First-principles data

fcc Al(111) / Al-terminated θ-CuAl2(110) junction, listed from the bottom up, matched at 3:1 surface cells, strained by up to 1%, close-packed rows parallel | r²SCAN (remark: an idealized interface) | d⊥ between lower Al and upper CuAl2: 1.24 Å | shortest Al-Al distance (between the lower Al and the upper CuAl2): 3.03 Å | shortest Al-Cu distance between the lower Al and the upper CuAl2: 2.50 Å
NiSi(010)/TaN(111)/NiSi(010) sandwich with MnP-type NiSi and 7 atomic planes of Ta-terminated rock-salt TaN, listed from the bottom up, matched at 3:10:3 surface cells, strained by up to 2.3%, each crystal's close-packed rows turned from the last one's by 7° then 7° | r²SCAN (remark: an idealized interface; a lower structure may exist) | d_interlayer (TaN/top NiSi): 2.10 Å | closest N-Si approach between the TaN and the upper NiSi: 3.38 Å | closest N-Ni approach between the TaN and the upper NiSi: 3.28 Å | closest Ta-Si approach between the TaN and the upper NiSi: 2.51 Å | closest Ta-Ni approach between the TaN and the upper NiSi: 2.56 Å
all-(111) fcc Ir/rock-salt TaN/fcc Ir junction with 7 atomic planes of Ta-terminated TaN, listed from the bottom up, matched at 4:3:4 surface cells, strained by up to 0.7%, each crystal's close-packed rows turned from the last one's by 30° then 30°, the two leads twinned | r²SCAN (remark: an idealized interface) | spacing between the terminal TaN plane and the first plane of the upper Ir: 2.22 Å | nearest-neighbor N-Ir distance (shortest) across the upper TaN/Ir interface: 3.57 Å | nearest-neighbor Ta-Ir distance (shortest) across the upper TaN/Ir interface: 2.47 Å
junction of two (111)-oriented face-centered cubic rhodium crystals separated by 2 atomic planes of (110)-oriented body-centered cubic molybdenum, listed from the bottom up, matched at 6:5:6 surface cells, strained by up to 3%, each crystal's close-packed rows turned from the last one's by 19° then 19°, the two leads twinned | r²SCAN (remark: an idealized interface) | d_interlayer (Mo/top Rh): 2.25 Å | shortest Mo–Rh bond length at the upper Mo/Rh interface: 2.41 Å
(110) bcc Mo/(001) B20 CoSi stack, listed from the bottom up, matched at 8:3 surface cells, strained by up to 2.2%, each crystal's close-packed rows turned from the last one's by 10° | r²SCAN (remark: an idealized interface) | d⊥ between lower Mo and upper CoSi: 2.39 Å | shortest Mo-Si distance between the lower Mo and the upper CoSi: 2.41 Å | shortest Mo-Co distance between the lower Mo and the upper CoSi: 2.37 Å
C11b WSi2(110) / 4 atomic planes of hcp Ru(0001) / C11b WSi2(110) junction, listed from the bottom up, matched at 1:3:1 surface cells, strained by up to 2.5%, close-packed rows parallel | r²SCAN (remark: an idealized interface; a lower structure may exist) | interlayer spacing (between the Ru and the upper WSi2): 2.17 Å | shortest distance from Ru atoms in the ruthenium layer to Si atoms in the upper WSi2: 2.35 Å | shortest distance from Ru atoms in the ruthenium layer to W atoms in the upper WSi2: 2.69 Å
Rh (fcc)/CoSi (B20) interface in the (111)/(001) orientation, listed from the bottom up, matched at 15:5 surface cells, strained by up to 1.6%, each crystal's close-packed rows turned from the last one's by 3° | r²SCAN (remark: an idealized interface) | d⊥ between lower Rh and upper CoSi: 2.30 Å | shortest Rh-Si distance between the lower Rh and the upper CoSi: 2.25 Å | shortest Rh-Co distance between the lower Rh and the upper CoSi: 2.31 Å
Mo(110)/RuAl(110) interface (bcc Mo, CsCl-type RuAl), listed from the bottom up, matched at 4:2 surface cells, strained by up to 2.8%, close-packed rows parallel | r²SCAN (remark: an idealized interface) | d⊥ between lower Mo and upper RuAl: 2.20 Å | shortest Mo-Al distance between the lower Mo and the upper RuAl: 2.78 Å | shortest Mo-Ru distance between the lower Mo and the upper RuAl: 2.59 Å
face-centred cubic Rh(111) contact with a 2-atomic-layer hexagonal close-packed Ru(0001) interlayer, listed from the bottom up, strained by up to 0.4%, close-packed rows parallel, the two leads aligned | r²SCAN (remark: an idealized interface) | vertical distance between the facing atomic planes of Ru and the Rh below it: 2.16 Å | shortest Rh–Ru distance across the interface between the lower Rh and the Ru layer: 2.66 Å
bcc W(110) / one sheet of h-BN / bcc W(110) junction, listed from the bottom up, matched at 7:9:7 surface cells, strained by up to 1.6%, each crystal's close-packed rows turned from the last one's by 6° then 6°, taking the sheet's zigzag rows | r2SCAN+rVV10 (remark: an idealized interface; a layer is distorted or partly rebuilt) | interlayer spacing (between the lower W and the h-BN): 2.64 Å | shortest W-B distance (between the lower W and the h-BN): 2.48 Å | shortest W-N distance (between the lower W and the h-BN): 2.18 Å
Ir2Si-terminated MnP-type IrSi(101) / 4 atomic planes of hcp Ru(0001) / Ir2Si-terminated MnP-type IrSi(101) junction, listed from the bottom up, matched at 3:12:3 surface cells, strained by up to 2.8%, close-packed rows parallel, the two leads aligned | r²SCAN (remark: an idealized interface; a lower structure may exist) | interlayer spacing (between the lower IrSi and the Ru): 2.21 Å | shortest Si–Ru distance across the interface between the lower IrSi and the Ru layer: 2.35 Å | shortest Ir–Ru distance across the interface between the lower IrSi and the Ru layer: 2.54 Å
Ta-terminated rock-salt TaN(111) barrier layer of 15 atomic planes between bcc Mo(110) leads, listed from the bottom up, matched at 6:5:6 surface cells, strained by up to 0.9%, each crystal's close-packed rows turned from the last one's by 19° then 19° | r²SCAN (remark: an idealized interface; a layer is distorted or partly rebuilt) | spacing between the terminal TaN plane and the first plane of the upper Mo: 2.39 Å | nearest-neighbor N-Mo distance (shortest) across the upper TaN/Mo interface: 3.75 Å | nearest-neighbor Ta-Mo distance (shortest) across the upper TaN/Mo interface: 2.63 Å
hcp Ru(0001) / 7 atomic planes of N-terminated rock-salt TiN(111) / fcc Rh(111) junction, listed from the bottom up, matched at 9:7:9 surface cells, strained by up to 1.4%, each crystal's close-packed rows turned from the last one's by 19° then 19° | r²SCAN (remark: an idealized interface) | interplanar separation across the lower Ru/TiN interface: 1.77 Å | shortest Ru–N interatomic distance at the lower Ru/TiN interface: 2.00 Å | shortest Ru–Ti interatomic distance at the lower Ru/TiN interface: 2.83 Å
bcc W(110) / one sheet of graphene / fcc Cu(111) junction, listed from the bottom up, matched at 7:9:9 surface cells, strained by up to 2.6%, each crystal's close-packed rows turned from the last one's by 6° then 0°, taking the sheet's zigzag rows | r2SCAN+rVV10 (remark: an idealized interface) | interlayer spacing (between the graphene and the upper Cu): 2.86 Å | shortest C-Cu distance (between the graphene and the upper Cu): 2.19 Å
molybdenum/tantalum/molybdenum junction (all body-centered cubic, (110) interfaces, 2 atomic layers of tantalum), listed from the bottom up, strained by up to 3.1%, close-packed rows parallel | r²SCAN (remark: an idealized interface) | vertical distance between the facing atomic planes of Ta and the Mo below it: 2.27 Å | shortest Mo–Ta distance across the interface between the lower Mo and the Ta layer: 2.78 Å
the fcc Rh(111) / 4 atomic planes of rock-salt TaN(001) / fcc Rh(111) junction, listed from the bottom up, matched at 15:10:15 surface cells, strained by up to 2.2%, each crystal's close-packed rows turned from the last one's by 4° then 4°, the two leads twinned | r²SCAN (remark: an idealized interface) | interplanar separation across the lower Rh/TaN interface: 2.48 Å | shortest Rh–N interatomic distance at the lower Rh/TaN interface: 2.55 Å | shortest Rh–Ta interatomic distance at the lower Rh/TaN interface: 2.37 Å
Mo(110)/Ru2Al3(110) interface (bcc Mo, Os2Al3-type Ru2Al3), listed from the bottom up, matched at 13:3 surface cells, strained by up to 2.3%, each crystal's close-packed rows turned from the last one's by 1° | r²SCAN (remark: an idealized interface) | d⊥ between lower Mo and upper Ru2Al3: 2.32 Å | shortest Mo-Al distance between the lower Mo and the upper Ru2Al3: 2.61 Å | shortest Mo-Ru distance between the lower Mo and the upper Ru2Al3: 2.47 Å
Al-terminated θ-CuAl2(110) / 1 atomic plane of rock-salt TiN(001) / Al-terminated θ-CuAl2(110) junction, listed from the bottom up, matched at 5:12:5 surface cells, strained by up to 2.8%, each crystal's close-packed rows turned from the last one's by 16° then 16° | r²SCAN (remark: an idealized interface) | d_interlayer (TiN/top CuAl2): 2.25 Å | closest N-Al approach between the TiN and the upper CuAl2: 1.93 Å | closest N-Cu approach between the TiN and the upper CuAl2: 2.11 Å | closest Ti-Al approach between the TiN and the upper CuAl2: 2.70 Å | closest Ti-Cu approach between the TiN and the upper CuAl2: 2.67 Å
the L12 Al3Sc(111) / 7 atomic planes of Ti-terminated rock-salt TiN(111) / L12 Al3Sc(111) junction, listed from the bottom up, matched at 1:4:1 surface cells, strained by up to 2.3%, close-packed rows parallel, the two leads aligned | r²SCAN (remark: an idealized interface) | d_interlayer (TiN/top Al3Sc): 2.32 Å | closest N-Al approach between the TiN and the upper Al3Sc: 3.81 Å | closest Ti-Al approach between the TiN and the upper Al3Sc: 2.82 Å | closest Ti-Sc approach between the TiN and the upper Al3Sc: 3.00 Å
junction of two (111)-oriented face-centered cubic copper crystals separated by 2 atomic planes of (110)-oriented body-centered cubic tantalum, listed from the bottom up, matched at 14:10:14 surface cells, strained by up to 2.1%, each crystal's close-packed rows turned from the last one's by 9° then 9°, the two leads twinned | r²SCAN (remark: an idealized interface) | d_interlayer (Ta/top Cu): 2.32 Å | shortest Ta–Cu bond length at the upper Ta/Cu interface: 2.53 Å
IrAl(110)/TaN(111)/IrAl(110) sandwich with CsCl-type IrAl and 7 atomic planes of N-terminated rock-salt TaN, listed from the bottom up, matched at 8:12:8 surface cells, strained by up to 3.2%, each crystal's close-packed rows turned from the last one's by 7° then 7° | r²SCAN (remark: an idealized interface; a layer is distorted or partly rebuilt; a lower structure may exist) | d_interlayer (TaN/top IrAl): 1.97 Å | closest N-Al approach between the TaN and the upper IrAl: 1.93 Å | closest N-Ir approach between the TaN and the upper IrAl: 2.14 Å | closest Ta-Al approach between the TaN and the upper IrAl: 2.90 Å | closest Ta-Ir approach between the TaN and the upper IrAl: 2.70 Å
fcc Cu(111) / Pnma Ru2Si(010) junction, listed from the bottom up, matched at 20:3 surface cells, strained by up to 1.8%, each crystal's close-packed rows turned from the last one's by 2° | r²SCAN (remark: an idealized interface) | d⊥ between lower Cu and upper Ru2Si: 2.22 Å | shortest Cu-Si distance between the lower Cu and the upper Ru2Si: 2.34 Å | shortest Cu-Ru distance between the lower Cu and the upper Ru2Si: 2.44 Å
the hcp Ru(0001) / 6 atomic planes of Ta-terminated anti-CdI2-type Ta2N(0001) / hcp Ru(0001) junction, listed from the bottom up, matched at 9:7:9 surface cells, strained by up to 0.2%, each crystal's close-packed rows turned from the last one's by 19° then 19° | r²SCAN (remark: an idealized interface) | interplanar separation across the lower Ru/Ta2N interface: 2.25 Å | shortest Ru–N interatomic distance at the lower Ru/Ta2N interface: 3.57 Å | shortest Ru–Ta interatomic distance at the lower Ru/Ta2N interface: 2.47 Å
bcc Mo(110) / 4 atomic planes of Mo2N (fcc metal with ordered N in half of its octahedral holes)(001) / bcc Mo(110) junction, listed from the bottom up, matched at 8:3:8 surface cells, strained by up to 3.2%, each crystal's close-packed rows turned from the last one's by 8° then 8° | r²SCAN (remark: an idealized interface; a layer is distorted or partly rebuilt; a lower structure may exist) | spacing between the terminal Mo2N plane and the first plane of the upper Mo: 2.24 Å | nearest-neighbor N-Mo distance (shortest) across the upper Mo2N/Mo interface: 2.08 Å | shortest Mo-Mo distance (between the Mo2N and the upper Mo): 2.49 Å
N-terminated rock-salt TiN(111) / MnP-type NiSi(010) junction, listed from the bottom up, matched at 15:4 surface cells, strained by up to 3%, each crystal's close-packed rows turned from the last one's by 6° | r²SCAN (remark: an idealized interface) | interlayer spacing (between the lower TiN and the upper NiSi): 1.66 Å | minimum N–Si separation between the underlying TiN and the overlying NiSi: 1.73 Å | minimum N–Ni separation between the underlying TiN and the overlying NiSi: 1.80 Å | minimum Ti–Si separation between the underlying TiN and the overlying NiSi: 2.77 Å | minimum Ti–Ni separation between the underlying TiN and the overlying NiSi: 2.69 Å
fcc Ir(111) / 1 atomic plane of hcp Ru(0001) / fcc Ir(111) junction, listed from the bottom up, strained by up to 0.4%, close-packed rows parallel, the two leads twinned | r²SCAN (remark: an idealized interface) | d_interlayer (Ru/top Ir): 2.16 Å | shortest Ru–Ir bond length at the upper Ru/Ir interface: 2.67 Å
hcp Ru(0001) / Ta-terminated CuAl2-type Ta2Si(110) junction, listed from the bottom up, matched at 13:4 surface cells, strained by up to 1.8%, each crystal's close-packed rows turned from the last one's by 15° | r²SCAN (remark: an idealized interface; a lower structure may exist) | d⊥ between lower Ru and upper Ta2Si: 0.74 Å | shortest Ru-Si distance between the lower Ru and the upper Ta2Si: 2.33 Å | shortest Ru-Ta distance between the lower Ru and the upper Ta2Si: 2.76 Å
face-centred cubic Cu(111) contact with a 4-atomic-layer hexagonal close-packed Ti(0001) interlayer, listed from the bottom up, matched at 4:3:4 surface cells, strained by up to 0.4%, each crystal's close-packed rows turned from the last one's by 30° then 30°, the two leads twinned | r²SCAN (remark: an idealized interface) | d_interlayer (Ti/top Cu): 2.27 Å | shortest Ti–Cu bond length at the upper Ti/Cu interface: 2.49 Å
the bcc W(110) / Mo-terminated A15 Mo3Al(001) junction, listed from the bottom up, matched at 14:4 surface cells, strained by up to 2.6%, close-packed rows parallel | r²SCAN (remark: an idealized interface) | d⊥ between lower W and upper Mo3Al: 0.43 Å | shortest W-Al distance between the lower W and the upper Mo3Al: 2.53 Å | shortest W-Mo distance between the lower W and the upper Mo3Al: 2.70 Å
CsCl-type RuAl(110) / C11b MoSi2(110) junction, listed from the bottom up, matched at 11:8 surface cells, strained by up to 2.1%, each crystal's close-packed rows turned from the last one's by 13° | r²SCAN (remark: an idealized interface) | interlayer spacing (between the lower RuAl and the upper MoSi2): 2.30 Å | minimum Al–Si separation between the underlying RuAl and the overlying MoSi2: 2.61 Å | minimum Al–Mo separation between the underlying RuAl and the overlying MoSi2: 2.66 Å | minimum Ru–Si separation between the underlying RuAl and the overlying MoSi2: 2.31 Å | minimum Ru–Mo separation between the underlying RuAl and the overlying MoSi2: 2.54 Å
fcc Rh(111) / Si-terminated fluorite CoSi2(111) junction, listed from the bottom up, matched at 13:7 surface cells, strained by up to 1.3%, each crystal's close-packed rows turned from the last one's by 5° | r²SCAN (remark: an idealized interface) | d⊥ between lower Rh and upper CoSi2: 1.34 Å | shortest Rh-Si distance between the lower Rh and the upper CoSi2: 2.29 Å | shortest Rh-Co distance between the lower Rh and the upper CoSi2: 2.56 Å
two-terminal structure with hcp Ru(0001) leads joined by a B1-phase TiN(001) film of 2 atomic planes, listed from the bottom up, matched at 16:11:16 surface cells, strained by up to 2.1%, each crystal's close-packed rows turned from the last one's by 4° then 4° | r²SCAN (remark: an idealized interface) | spacing between the terminal TiN plane and the first plane of the upper Ru: 2.28 Å | nearest-neighbor N-Ru distance (shortest) across the upper TiN/Ru interface: 2.21 Å | nearest-neighbor Ti-Ru distance (shortest) across the upper TiN/Ru interface: 2.41 Å